DFT results

Within rev-vdW-DF2, an isolated sheet of Ti₂Mo₃S₁₀ [Cm] (N = 2 layers) is found to have a work function of 6.12 eV.
TiSi [Cmmm] was studied in HSEsol, where its DOS near E_F (about ±0.2 eV) equals 0.398 states/eV per atom and its Fermi velocity averaged over the Fermi surface equals 5.340 10⁵ m/s.
Ti2NbNi3Cu3Al3 [Imm2] was studied in vdW-DF-cx, where its enthalpy of formation equals -0.44 eV atom⁻¹.
Fe_Mn in YMnCo₄ [F-43m] (site fraction 1/4) was studied in DFT (PBEsol), where its DOS near E_F (about ±0.4 eV) equals 1.112 states/eV per atom, its spin polarization P close to the Fermi level equals -60.45 %, its net spin magnetization integrated over the cell equals 36.43 μB and its max. atomic spin moment m_s equals 3.686 μB.
Within PBEsol+D3(BJ), V_N⁰ (site 1 of 2) in Ga₆N₂P₃As [P3m1] (36-atom host supercell) (remark: doubtful) is found to have a net spin magnetization integrated over the cell of 0.349 μB and a max. atomic spin moment m_s of 0.031 μB.
a (100)-oriented CsAgCl₂ surface [P4/nmm] (12.4 Å thick) was studied in DFT (PBEsol), where its VBM depth below vacuum equals 5.20 eV.
Co₄Pt [I4/m] was studied in DFT (PBEsol), where its enthalpy of formation equals -0.02 eV atom⁻¹.
The (11-20) surface of Cr2GaC [R-3m] (5.7 Å film) was studied in hybrid DFT (HSE06) (remark: doubtful), where its work function equals 4.25 eV.
Within DFT (PBEsol), the (101) surface of PtIn2 [I4/mcm] (6.4 Å film) is found to have a surface energy σ of 0.92 J/m^2.
A neutral Zr vacancy in ZrRh2Cu [P4/mmm] (32-atom cell) was studied in DFT (r2SCAN), where its DOS near E_F (about ±0.4 eV) equals 0.931 states/eV per atom.
A neutral Pd vacancy in PdCu4 [C2/m] (30-atom cell) was studied in optPBE-vdW, where its DOS near E_F (about ±0.4 eV) equals 0.314 states/eV per atom.
A slab cut parallel to the (001) plane of Ca₈Mg₂Rh (~13 Å thick, indexed on the ordered crystal's axes, outermost Ca replaced by Sr) was studied in DFT (r2SCAN), where its work function equals 2.69 eV.
Within DFT (r2SCAN), Ba₃NiRu₂Ir₃Sb₂As₄ [P1] is found to have an atomic volume of 22.6 Å3/atom.
K substituting for Nb in Ca2Nb2O7 [Fd-3m] (1 in 8) was studied in DFT (PBEsol), where its net spin magnetization integrated over the cell equals 4 μB and its max. atomic spin moment m_s equals 0.440 μB.
Within DFT (r2SCAN), a (001)-oriented WPt₁₂ surface [Im-3] (7.4 Å thick) is found to have a DOS near E_F (about ±0.2 eV) of 1.052 states/eV per atom.
A slab cut parallel to the (001) plane of Cu₂Al (thickness of about 11 Å, with substitution of the outermost Al by In) was studied in hybrid DFT (HSE06), where its DOS near E_F (about ±0.2 eV) equals 0.281 states/eV per atom.